Simulation summary

[B3LYP-D4/C-PCM] fourth intermediate in the aqueous cleavage of the Si-N bond of Si(NH2)2F-NHSiH3 (a cluster model of silicon nitride) by water (helped by H2SO4), 3 further explicit waters, etchant at 1 mol/L, its parts already together, associative path; at this point: adduct: Si(central)–N(leaving) bond length = 1.772 Å